Simulation summary

DFT (r2SCAN) predicts that SnNiZr10Sb4(211) surface in I422, no. 97 (spin polarization neglected) has a surface energy per unit area of 1.64 J/m².
DFT (r2SCAN) predicts that the (10-11) surface of PrZn2P2 in P-3m1 has a surface energy per unit area of 0.63 J/m².
DFT (r2SCAN) gives the (110) surface of InIr2O6 in P21/m (remark: may be polar) a surface energy per unit area of 1.41 J/m².
r²SCAN+U predicts that ilmenite-type magnesium metagermanate(10-14) surface in R-3, no. 148 has a surface energy per unit area of 1.39 J/m².
DFT (r2SCAN) predicts that the (100) surface of SrLaGaO4 in Cmcm has a surface energy per unit area of 1.15 J/m².
r²SCAN+rVV10 gives In2Y2Se5(0001) surface in P-3m1, no. 164 a surface energy per unit area of 0.13 J/m².
DFT (r2SCAN) gives Al2ZnPt5(311) surface in Cmmm, no. 65 a surface energy per unit area of 1.93 J/m².
DFT (r2SCAN) gives In2MgSc5(111) surface in Amm2, no. 38 a surface energy per unit area of 1.29 J/m².
r²SCAN+rVV10 predicts that In4Te(321) surface in I4/m, no. 87 (remark: perhaps lowered by a distortion) has a surface energy per unit area of 0.30 J/m².
DFT (r2SCAN) gives K2DyCO7P(001) surface in P21/m, no. 11 a surface energy per unit area of 0.30 J/m².
r²SCAN+U predicts that ScFeLi2Si4O12(100) surface in C2, no. 5 has a surface energy per unit area of 1.28 J/m².
DFT (r2SCAN) predicts that W5Ta7(111) surface in P4/mmm, no. 123 has a surface energy per unit area of 3.07 J/m².
DFT (r2SCAN) predicts that VLaN3(001) surface in P1, no. 1 (remark: may be polar) has a surface energy per unit area of 1.18 J/m².
r²SCAN+rVV10 predicts that the (100) surface of MgGa2PbAs4 in I-42m has a surface energy per unit area of 0.75 J/m².
DFT (r2SCAN) gives perovskite yttrium orthoscandate(100) surface a surface energy per unit area of 1.43 J/m².
DFT (r2SCAN) predicts that Rh2Y(110) surface in Fd-3m, no. 227 has a surface energy per unit area of 1.94 J/m².
DFT (r2SCAN) predicts that Re3Ta5(310) surface in Im-3m, no. 229 has a surface energy per unit area of 3.66 J/m².
DFT (r2SCAN) predicts that magnesium ditantalate(111) surface in Pbcn, no. 60 has a surface energy per unit area of 1.36 J/m².
DFT (r2SCAN) gives the (001) surface of Hf2Ge in I4/mcm a surface energy per unit area of 2.20 J/m².
DFT (r2SCAN) gives the (100) surface of Sc3MgN in Pm-3m a surface energy per unit area of 1.27 J/m².
DFT (r2SCAN) gives Cr5B2P(001) surface in I4/mcm, no. 140 a surface energy per unit area of 2.12 J/m².
DFT (r2SCAN) predicts that NiSr2Ba6(331) surface in Fm-3m, no. 225 has a surface energy per unit area of 0.32 J/m².
DFT (r2SCAN) predicts that cadmium polonide(211) surface in F-43m, no. 216 has a surface energy per unit area of 0.30 J/m².
DFT (r2SCAN) predicts that D03 WTa3(331) surface in Fm-3m, no. 225 has a surface energy per unit area of 3.02 J/m².
DFT (r2SCAN) gives CoMn3Si4(10-11) surface in R3, no. 146 a surface energy per unit area of 1.81 J/m².
DFT (r2SCAN) gives the (100) surface of ScInN2 in Pmc21 a surface energy per unit area of 1.65 J/m².
r²SCAN+rVV10 predicts that WTaN(001) surface in P4/nmm, no. 129 has a surface energy per unit area of 1.86 J/m².
r²SCAN+rVV10 predicts that FeEr2Ge4(102) surface in Amm2, no. 38 has a surface energy per unit area of 1.41 J/m².
DFT (r2SCAN) predicts that the (310) surface of Hf2CuGa3 in Cm has a surface energy per unit area of 1.66 J/m².
DFT (r2SCAN) gives the (201) surface of WSi in P213 a surface energy per unit area of 2.57 J/m².
DFT (r2SCAN) predicts that Ga2Fe6B(10-10) surface in P-62m, no. 189 has a surface energy per unit area of 1.82 J/m².
DFT (r2SCAN) predicts that Zr2Sr3O7(100) surface in I4/mmm, no. 139 has a surface energy per unit area of 1.06 J/m².